- LiScF₄ in I4₁/a: DFT (r2SCAN) mean atomic volume 10.3 Å³/atom
- PtNb₂Te₆ in C2/m, nanosheet, 1 layer: r2SCAN+rVV10 average nearest-neighbor distance 2.713 Å, vertical distance between the top and bottom atoms 4.255 Å, lattice parameter a 3.574 Å, unit-cell edge length b 20.10 Å
- Ti₅Zn₄Al(110) slab in P4/mmm, 7.9 Å film: DFT-PBEsol density of electronic states g(E) within roughly 0.2 eV on either side of the Fermi level 1.129 states/eV per atom, spin polarization P close to the Fermi level -1.46 %, maximum site-projected spin moment 0.942 Bohr magnetons
- Cd7SnS2Se6 in Cm: DFT (r2SCAN) lattice parameter a 26.26 Å, unit-cell edge length b 4.007 Å, lattice parameter c 6.943 Å
- YInSe₂ in R3m: hybrid DFT (HSE06) calculated direct gap Eg,dir 2.336 eV, mh* (harmonic average over directions) 0.238 m_0
- Ag₃PtF₇ in Cm, neutral Pt_Ag defect (8-fold site), 33-atom cell, from the pure elements: DFT-PBEsol formation enthalpy 2.69 eV
- Sc₅Se₄ in I4/m, Te_Se defect, 1 in 12: r2SCAN+SOC density of electronic states g(E) within roughly 0.4 eV on either side of the Fermi level 0.818 states/eV per atom
- Sc2Al in P63/mmc, Ga substituting for Al, 1 in 12: DFT (r2SCAN) lattice parameter a 4.885 Å, lattice parameter c 6.163 Å, average bond length at the dopant site (11 nearest neighbors) 3.084 Å, per-atom volume change ΔV/V0 -0.339 %
- Sc₂CuGa₃(11-20) slab in P3m1, 10.5 Å film: r2SCAN+D3(BJ)-ATM electron work function 4.27 eV
- Ta3Mo in P4/nmm, (001) surface, 13.0 Å film: hybrid DFT (HSE06) electron work function 3.93 eV
- Na₂AgP in Cmcm, Hg_Na defect, 1 in 16: SevenNet-0 (machine-learned potential) substitution energy 1.00 eV
- YRuSb₂ in P4/nmm: hybrid DFT (HSE06) (remark: doubtful: it includes the strain energy of another functional's geometry) formation energy from the elements -0.81 eV atom⁻¹
- MgPtAgGa in F-43m, (110) surface, 4.5 Å film: HISS (remark: doubtful) density of electronic states g(E) within roughly 0.2 eV on either side of the Fermi level 0.379 states/eV per atom
- Cu₂ZnSiSe₄ in Pmn2₁, Ag_Si defect, 1 in 4: DFT (LDA) (remark: doubtful: it includes the strain energy of another functional's geometry) substitution energy 2.27 eV
- Pt2Co4NiIr3Al10 in Cm: MACE-MPA-0 (machine-learned potential) mean atomic volume 13.0 Å³/atom
- Hg2Mg3ZnSSe5 in Cm: DFT (LDA) (remark: doubtful: it includes the strain energy of another functional's geometry) ΔH_mix relative to Hg₂Zn₄SSe₅ (Cm) and Hg₂Mg₄SSe₅ (Cm) 3.486 meV per atom
- Cd2As2O7 in P-1: r2SCAN0 calculated band gap 4.69 eV
- InAlPSb in Cm, neutral Vac_P defect (site 2 of 4), 32-atom cell, from the pure elements: mBEEF (remark: doubtful: it includes the strain energy of another functional's geometry) formation enthalpy 3.63 eV
- Cd₂Zn₃Te₅ in Cm, neutral Hᵢ defect, 30-atom cell, from the pure elements: DFT (r2SCAN) formation enthalpy 2.03 eV
- Ru₂CoNi in P-6m2: DFT-PBEsol formation energy from the elements 0.14 eV atom⁻¹
- CdHgSSe in Cm, As_S defect (site 1 of 4), 1 in 8: hybrid DFT (HSE06) (remark: doubtful: it includes the strain energy of another functional's geometry) substitution energy 1.93 eV
- ZrOTe in P4/nmm: HSE06+D3 lattice parameter a 3.625 Å, lattice parameter c 9.025 Å, crystal density 6.574 g/cm^3, average nearest-neighbor distance 2.465 Å, average layer-to-layer distance 9.025 Å
- TiTa₂Ru₅Al₂(101) slab in P4/mmm, 12.1 Å film: DFT (r2SCAN) surface energy 3.10 J m⁻²
- Ru₄GeSi₃ in P4/mmm: PET-OMat-S (machine-learned potential) Voigt–Reuss–Hill shear modulus 105.6 GPa, E_VRH 276.0 GPa, elastic constant C11 468.1 GPa, elastic constant C12 120.7 GPa, elastic constant C13 130.1 GPa, elastic constant C33 443.1 GPa
- Zr₂TiMoSe₈ in C2/m: DFT (r2SCAN) density of electronic states g(E) within roughly 0.4 eV on either side of the Fermi level 0.483 states/eV per atom
- Au4Ag3Cd2 in C2/m: DFT (r2SCAN) Voigt–Reuss–Hill shear modulus 30.21 GPa, E_VRH 83.46 GPa, isotropic Poisson ratio (VRH) 0.381, longitudinal wave velocity of the polycrystalline aggregate 3.379 km s⁻¹, shear sound speed (polycrystalline) 1.481 km s⁻¹, ΘD (elastic) 190.3 K
- Nb₄Pd₅ in I4/mmm, neutral Vac_Nb defect, 27-atom cell, Nb-rich: OFR2 (remark: doubtful: it includes the strain energy of another functional's geometry) formation enthalpy 2.23 eV
- B2 NiAl in Pm-3m, Cr_Ni defect, 12.5% Cr: DFT (r2SCAN) density of electronic states g(E) within roughly 0.4 eV on either side of the Fermi level 0.403 states/eV per atom, spin polarization P close to the Fermi level 7.58 %, M_tot per cell 3.424 Bohr magnetons, maximum site-projected spin moment 2.958 Bohr magnetons
- TaW5Mo2 in Pbam, neutral W-on-Ta antisite, 32-atom cell, from the pure elements: DFT (r2SCAN) formation enthalpy 0.47 eV
- In₄N₃As(11-20) slab in P3m1, 9.2 Å film: hybrid DFT (HSE06) electron affinity χ 4.54 eV
- tetragonal BaO2 in I4/mmm, (100) surface, 15.1 Å film: hybrid DFT (HSE06) calculated band gap 3.13 eV
- Ca₂Nb₂SnGe in Cmcm: DFT-PBEsol density of electronic states g(E) within roughly 0.4 eV on either side of the Fermi level 0.606 states/eV per atom, maximum phonon frequency at Γ (simulation cell) 251.9 cm⁻¹, ΔH_mix relative to CaNbGe (I4/mmm) and CaNbSn (I4/mmm) 18.63 meV per atom